DFT results

Task: estimate the r2SCAN+D4 result for Zn(OH)2 [P212121].
Answer: density 3.20 g/cm³ and energy above competing phases 4 meV/atom
Measurements on it find a density of 3.03 g/cm³.

Task: estimate the r2SCAN+rVV10 result for tetragonal LaPS$_{4}$ [P4$_{2}$/mnm].
Answer: density 3.17 g/cm³ and cohesive energy 4.62 eV/atom

Q: What does r2SCAN+rVV10 give for trigonal Be$_{2}$CaAs$_{2}$ [P-3m1]?
A: The density is 3.95 g/cm³, the energy above competing phases is -116 meV/atom and the cohesive energy is 3.99 eV/atom.

Q: What does r2SCAN+rVV10 give for fergusonite YNbO4 [C2/c]?
A: The density is 5.58 g/cm³, the energy above competing phases is -118 meV/atom and the cohesive energy is 7.27 eV/atom.
In the lab, YNbO4 (C2/c) shows a density of 5.52 g/cm³.

Task: estimate the r2SCAN+U result for monoclinic MgLi$_{5}$OF$_{5}$ [C2/m] (no spin).
Answer: density 2.81 g/cm³

Task: estimate the PBEsol result for cubic InRh$_{6}$Ca$_{4}$P$_{6}$ [Im-3m].
Answer: density 6.35 g/cm³ and states at Fermi level 0.23 per eV per atom

Q: What does r²SCAN give for PrH3 [I4/mmm]?
A: The density is 5.80 g/cm³ and the energy above competing phases is 45 meV/atom.
In the lab, PrH3 (Fm-3m) shows a density of 5.813 g/cm³ (X-ray).

Task: estimate the r²SCAN result for cubic Rh$_{3}$ScC [Pm-3m].
Answer: density 8.98 g/cm³, energy above competing phases 79 meV/atom and states at Fermi level 0.09 per eV per atom

Q: What does r²SCAN give for trigonal RhBaLiF$_{6}$ [P312]?
A: The density is 4.38 g/cm³, the energy above competing phases is 40 meV/atom and the cohesive energy is 4.52 eV/atom.

Task: estimate the r²SCAN result for triclinic Al$_{2}$Lu$_{3}$F$_{15}$ [P-1].
Answer: density 4.95 g/cm³, energy above competing phases 53 meV/atom and cohesive energy 5.80 eV/atom

Q: What does r2SCAN+rVV10 give for tetragonal Al$_{2}$MgGeAs$_{4}$ [I-42m]?
A: The density is 3.98 g/cm³ and the cohesive energy is 3.67 eV/atom.

Task: estimate the r2SCAN+rVV10 result for hexagonal PtRhLi$_{2}$ [P-6m2].
Answer: density 9.79 g/cm³, energy above competing phases 32 meV/atom, cohesive energy 4.15 eV/atom and states at Fermi level 0.47 per eV per atom

Q: What does r²SCAN give for monoclinic scandium monocarbide (ScC) [C2/m]?
A: The density is 3.61 g/cm³, the energy above competing phases is 58 meV/atom, the cohesive energy is 6.36 eV/atom and the states at Fermi level is 0.30 per eV per atom.
In experiments on ScC (hexagonal), the density is 3.577 g/cm³ (X-ray).

Task: estimate the r²SCAN result for orthorhombic beryllium diboride (BeB$_{2}$) [Cmcm].
Answer: density 2.21 g/cm³, cohesive energy 5.50 eV/atom and states at Fermi level 0.077 per eV per atom
Experimentally, BeB2 (phase not stated) has a density of 2.42 g/cm³ (theoretical density).

Q: What does r2SCAN+rVV10 give for rock-salt LaAs [Fm-3m]?
A: The density is 6.03 g/cm³, the energy above competing phases is -270 meV/atom, the cohesive energy is 5.47 eV/atom and the states at Fermi level is 0.02 per eV per atom.
Experimentally, LaAs (Fm-3m) has a cohesive energy of 1039 kJ/mol (heats of formation).

Task: estimate the r²SCAN result for cubic SnAg$_{6}$Mg [Fm-3m].
Answer: density 9.05 g/cm³, energy above competing phases 44 meV/atom, cohesive energy 2.79 eV/atom and states at Fermi level 0.31 per eV per atom

Q: What does r2SCAN+rVV10 give for LaIrAs [P213]?
A: The density is 10.00 g/cm³, the energy above competing phases is 132 meV/atom, the cohesive energy is 6.05 eV/atom and the states at Fermi level is 0.34 per eV per atom.

Task: estimate the r2SCAN+rVV10 result for orthorhombic TiSrBaGeO$_{6}$ [Pmmm].
Answer: density 6.21 g/cm³, energy above competing phases 36 meV/atom and cohesive energy 6.03 eV/atom

Task: estimate the r²SCAN result for Mo2MnB4 [Immm].
Answer: density 7.31 g/cm³, energy above competing phases 98 meV/atom, cohesive energy 5.99 eV/atom and states at Fermi level 0.36 per eV per atom

Q: What does r²SCAN give for WC-type tantalum(IV) carbide?
A: The density is 13.86 g/cm³, the energy above competing phases is 428 meV/atom, the cohesive energy is 8.05 eV/atom and the states at Fermi level is 0.38 per eV per atom.
Experiment gives TaC (NaCl type, Fm-3m) a cohesive energy of 8.49 eV per atom. Experiment gives TaC (fcc, Fm-3m) a density of 14.5 g/cm³.

Task: estimate the r2SCAN+rVV10 result for tetragonal GaCsTe$_{2}$ [I4/mcm].
Answer: density 5.21 g/cm³, energy above competing phases 34 meV/atom and cohesive energy 3.07 eV/atom

Task: estimate the r²SCAN result for spinel cadmium aluminum selenide.
Answer: density 4.99 g/cm³, energy above competing phases 58 meV/atom and cohesive energy 3.54 eV/atom
When CdAl2Se4 (Fd-3m) is measured, the density is 5.13 g/cm³ (spinel, calculated from X-ray cell; phase made at 4.5 GPa and 400 C).

Task: estimate the r²SCAN result for monoclinic CeBa$_{2}$Rb$_{2}$O$_{5}$ [C2].
Answer: density 5.45 g/cm³, energy above competing phases 33 meV/atom and cohesive energy 4.99 eV/atom

Task: estimate the PBEsol result for tetragonal CuRu$_{2}$Li$_{3}$Si$_{2}$ [P-4m2].
Answer: density 5.83 g/cm³ and states at Fermi level 0.25 per eV per atom

Q: What does r²SCAN give for hexagonal AlBe$_{2}$MgN$_{3}$ [P6$_{3}$mc]?
A: The density is 3.14 g/cm³, the energy above competing phases is 44 meV/atom and the cohesive energy is 5.18 eV/atom.

Task: estimate the r²SCAN result for hexagonal ordered W$_{0.5}$Mo$_{0.5}$Se$_{2}$ [P-6m2].
Answer: density 7.58 g/cm³, energy above competing phases 0 meV/atom and cohesive energy 4.63 eV/atom

Q: What does r2SCAN+rVV10 give for tetragonal SnBeK$_{2}$S$_{4}$ [I-42m]?
A: The density is 3.07 g/cm³, the energy above competing phases is 40 meV/atom and the cohesive energy is 3.78 eV/atom.

Task: estimate the r²SCAN result for rhombohedral Na$_{2}$CaC$_{2}$O$_{6}$ [R-3].
Answer: density 2.61 g/cm³, energy above competing phases 14 meV/atom and cohesive energy 5.45 eV/atom
When Na2CaC2O6 (hexagonal) is measured, the density is 2.54 g/cm³ (single crystal).

Task: estimate the r2SCAN+rVV10 result for rhombohedral Al$_{2}$Zr$_{3}$C$_{4}$ [R-3m].
Answer: density 5.60 g/cm³, energy above competing phases 66 meV/atom, cohesive energy 6.98 eV/atom and states at Fermi level 0.16 per eV per atom

Task: estimate the r²SCAN result for tetragonal TaSiP [P4/nmm].
Answer: density 8.81 g/cm³, energy above competing phases 28 meV/atom, cohesive energy 5.99 eV/atom and states at Fermi level 0.23 per eV per atom

Task: estimate the r²SCAN result for trigonal MgCa$_{3}$Ge$_{5}$O$_{14}$ [P321].
Answer: density 4.32 g/cm³, energy above competing phases 23 meV/atom and cohesive energy 5.31 eV/atom

Task: estimate the r²SCAN result for tetragonal TaBaKO$_{4}$ [I4mm].
Answer: density 6.42 g/cm³, energy above competing phases -5 meV/atom and cohesive energy 6.15 eV/atom